Calculated properties

crystal & case & functional & remark & result \\
\hline
unsupported 6-cation-layer (001) slab cleaved from ferroelectric o-Hf0.5Zr0.5O2 (Pca21) & polar c axis, alternating Hf and Zr planes, relaxed in-plane lattice parameters, as-cut areas used, clean surfaces labeled by the as-cut polarization & r2SCAN+rVV10 & not checked against measurements; the film left that phase as it relaxed, and what it became depends on the search & average bond length d_avg of O coordinated to 2 metal atoms at the surface with negative polarization charge 1.98 angstrom; mean Bader charge qB of oxygen with 2 cation neighbours at the negatively polarised face -1.24 e; average bond length d_avg of O coordinated to 4 metal atoms at the surface with negative polarization charge 2.22 angstrom; mean Bader charge qB of oxygen with 4 cation neighbours at the negatively polarised face -1.37 e \\
free-standing (100) slab of nonpolar orthorhombic (Pbcn) ZrO2 with 6 cation layers & hkl relative to a 5.0 Å × 5.6 Å × 5.2 Å cell, unpassivated & r2SCAN+rVV10 & not checked against measurements; the Pbcn crystal isn't quite a minimum; it may have no barrier to the lower form; only metastable & mean cation–O bond length for 2-coordinate O on the higher-vacuum-level side 2.08 angstrom; average Bader charge of O bonded to 2 cations at the surface with the higher vacuum level -1.28 e; mean cation–O bond length for 3-coordinate O on the higher-vacuum-level side 2.10 angstrom; average Bader charge of O bonded to 3 cations at the surface with the higher vacuum level -1.33 e \\
slab model of the monoclinic HfO2 (011) surface (P21/c, free-standing, 8 cation layers) & biaxially strained by -3%, no adsorbates & r2SCAN+rVV10 & not checked against measurements & average bond length d_avg of surface O coordinated to 2 metal atoms 1.98 angstrom; average Bader charge of 2-fold coordinated surface O -1.24 e; average bond length d_avg of surface O coordinated to 3 metal atoms 2.10 angstrom; average Bader charge of 3-fold coordinated surface O -1.31 e \\